Calculated properties

Within HSE06+D3, La4Te2I3 (P-3m1) is found to have an E_f of -1.62 eV/atom.

The (010) surface of orthorhombic Sc2InO (Cmcm, no. 63) was studied in r2SCAN, where its work function equals 4.53 eV.

monoclinic Ba2Cu2ThS5 (C2/m, no. 12) was studied in an optimally tuned hybrid (PBE-based, with a spin-orbit correction), where its theoretical Eg,dir − Eg,fund (OT hybrid functional) equals 0.09 eV.

Tl2HgSnTe4 (I-42m) was studied in r²SCAN with the gap of HSE06, with independent particles, where its maximum principal long-wavelength index of refraction equals 3.67 and its single-oscillator energy E0 equals 3.0 eV.

Within HSE06, monoclinic Cu2HgSiTe2Se2 (C2, no. 5) is found to have a theoretical smallest direct band-gap energy Eg,dir of 0.84 eV and a theoretical fundamental gap including spin–orbit effects of 0.73 eV.

Ag2ZnIn2S5 (C2221) was studied in r²SCAN+rVV10, where its total magnetic moment per atom equals 0.00 μ_B/atom.

monoclinic Li2MgTiO4 (C2, no. 5) was studied in HSE06, where its cell volume per atom equals 8.9 Å³ per atom.

tetragonal MnNi5As (P4/mmm, no. 123) was studied in r²SCAN, from the optical spectrum, where its Drude plasma frequency equals 4.34 eV.

The (310) surface of cubic Sc3SnB (Pm-3m, no. 221) was studied in r2SCAN, where its work function equals 3.31 eV.

Within r2SCAN, the (001) surface of orthorhombic MgHf2N3 (Immm, no. 71) is found to have a work function of 1.86 eV.

Within r2SCAN, orthorhombic Sc3AlB4 (Pmmm, no. 47) is found to have an electrical resistivity of a square nanowire 8 nm wide at 300 K (r2SCAN, with any SOC correction) of 20.3 μΩ-cm, a r2SCAN Drude scattering time τ of electrons at 300 K, including any SOC correction of 19.7 fs, an electrical resistivity due to phonon scattering at 77 K in the Ziman approximation, using r2SCAN with any correction for spin-orbit interaction of 0.70 μΩ-cm, a r²SCAN intraband plasma frequency with spin-orbit coupling correction, if any of 3.94 eV, a phonon-limited temperature coefficient of resistivity α (300 K) of 0.502 % per K and a resistivity anisotropy ρ_max/ρ_min (r2SCAN, with any spin-orbit correction) of 2.00.

Within r²SCAN+U, monoclinic NiTeO4 (P2_1/c, no. 14) is found to have a bulk modulus of 164 GPa.

Within r2SCAN, orthorhombic Ti4BN2 (Cmcm, no. 63) is found to have an E_f of -1.41 eV/atom.

Within HSE06+D3, trigonal Sb2Se (P-3m1, no. 164) is found to have a theoretical band gap Eg of 0.00 eV.

Within PBE0, tetragonal SrCu2O2 (I4_1/amd, no. 141) is found to have a high-frequency relative permittivity of 4.67, a min ω_opt(Γ) of 69 1/cm and a highest optical phonon frequency for q → 0 including the nonanalytic term of 653 1/cm.

The (110) surface of tetragonal LiZr2Sb3 (P-4m2, no. 115) was studied in r²SCAN+rVV10, where its work function equals 4.14 eV.

Within r²SCAN+D4, P4S3 (Pnma) is found to have a cell volume per atom of 24.9 Å³ per atom.

The (001) surface of orthorhombic Ti3B4 (Immm, no. 71) was studied in r2SCAN, where its work function equals 3.67 eV.

Within r²SCAN with independent particles and HSE06's gap, monoclinic bismuth arsenate (P2_1/c, no. 14) is found to have a reciprocal dispersive power of 29.9, a spread in the absorption edge across light polarizations of 0.08 eV, an ε∞ (IPA) of 4.22, a photovoltaic efficiency limit for an absorber thickness of 500 nm of 0.0 % and an α(589 nm) of 0.00 per μm.

orthorhombic lithium potassium sulfate (Pna2_1, no. 33) was studied in HSE06 with spin-orbit coupling, where its minimum direct gap minus fundamental gap from HSE06 with spin-orbit coupling equals 0.00 eV and its HSE06 band gap reduction due to spin-orbit coupling equals 0.00 eV.

Within r²SCAN, for the best-conducting or the mean polarisation, orthorhombic TmPd2Si (Pnma, no. 62) (remark: above a zero of ε1 at 0.80 eV that is too damped to count) is found to have a lowest plasmon energy ħω_p (highest-conductivity or averaged polarization) of 16.11 eV.

Within r²SCAN+rVV10, monoclinic Sr2Cu2ZrS5 (C2/m, no. 12) is found to have a lattice thermal conductivity along the a axis at 300 K from the Boltzmann transport equation with r2SCAN of 1.65 W/mK, a r2SCAN lattice thermal conductivity κL in the b direction at 300 K from the phonon Boltzmann equation of 3.34 W/mK, a c-axis lattice thermal conductivity at 300 K from the Boltzmann transport equation with r2SCAN of 1.50 W/mK, a phonon mean free path at which the normalized cumulative κL reaches 0.5 (BTE with r2SCAN, T = 300 K) of 13.5 nm, an isotropic average of the lattice thermal conductivity tensor at 300 K without isotopic disorder (phonon Boltzmann equation, r2SCAN meta-GGA) of 2.17 W/mK and a 4-phonon to total scattering rate ratio for heat-carrying modes (phonon BTE, r2SCAN, 300 K) of 14.2 %.

LiYB12 (Fm-3m) was studied in r2SCAN, where its total magnetic moment per atom equals 0.00 μ_B/atom.

The (111) surface of cubic FeCo (Fd-3m, no. 227) was studied in r2SCAN, where its work function equals 4.05 eV.

The (100) surface of SrRh2B2 (Fddd) was studied in r2SCAN, where its surface energy equals 1.55 J/m^2.

Within r2SCAN, Mo3Cr2MnB4 (Pm) is found to have a reflectance at a wavelength of 58.4 nm from time-dependent density functional theory of 33.0 %, a reflectance at a wavelength of 30.4 nm from time-dependent density functional theory of 1.4 %, a TDDFT absorption depth at 58.4 nm of 6.0 nm and a TDDFT absorption depth at 30.4 nm of 10.5 nm.

Within Meep, on r²SCAN, orthorhombic Hf2ZrPb (Cmcm, no. 63) is found to have an image contrast of the mask's dense lines of 92.5 % and a mask ΔBF between two pitches of 9.0 nm.

The (10-11) surface of AlTi4N3 MAX phase was studied in r2SCAN, where its surface energy equals 2.15 J/m^2.

Within HSE06, In3PTe3 (R3m) is found to have a theoretical band gap Eg of 1.62 eV.

Within Boltzmann equation in r²SCAN, monoclinic CdZn2O3 (Cc, no. 9) is found to have a relative coherence contribution to the lattice thermal conductivity at 300 K (BTE, r2SCAN) of 2.11 %, an anisotropy factor κ_lat(max)/κ_lat(min) at T = 300 K from the BTE with the r2SCAN meta-GGA of 1.20, a smallest eigenvalue of the κL tensor at 300 K (r2SCAN-BTE) of 9.17 W/mK, a mean relative phonon linewidth at 300 K (BTE, r2SCAN) of 1.04 % and an isotropic average of the lattice thermal conductivity tensor at 300 K (Boltzmann transport, r2SCAN meta-GGA) of 10.16 W/mK.

rhombohedral aluminum carbide was studied in r²SCAN+rVV10, where its lattice thermal conductivity along the a axis at 300 K from the Boltzmann transport equation with r2SCAN equals 29.50 W/mK, its r2SCAN lattice thermal conductivity κL in the b direction at 300 K from the phonon Boltzmann equation equals 29.50 W/mK, its c-axis lattice thermal conductivity at 300 K from the Boltzmann transport equation with r2SCAN equals 28.79 W/mK, its phonon mean free path at which the normalized cumulative κL reaches 0.5 (BTE with r2SCAN, T = 300 K) equals 56.3 nm, its isotropic average of the lattice thermal conductivity tensor at 300 K without isotopic disorder (phonon Boltzmann equation, r2SCAN meta-GGA) equals 29.32 W/mK and its 4-phonon to total scattering rate ratio for heat-carrying modes (phonon BTE, r2SCAN, 300 K) equals 4.0 %.

Within r2SCAN, monoclinic Sc5HfN4 (C2/m, no. 12) is found to have a Drude plasma frequency calculated with r2SCAN of 2.70 eV, a 300 K resistivity of 8-nm-wide square nanowires calculated with the r²SCAN functional of 30.5 μΩ-cm, a r2SCAN electron-phonon resistivity at 77 K in the Ziman approximation of 2.02 μΩ-cm, a r2SCAN Drude scattering time τ at 300 K of 19.5 fs, a phonon-limited (1/ρ)(dρ/dT) at T = 300 K from r2SCAN of 0.465 % per K and a ρ_max/ρ_min over crystal directions in r2SCAN of 3.53.